Fe₃Co₃Cu₄ (P3m1, #156); vdW-DF2; net magnetic moment μ 1.1 μB per atom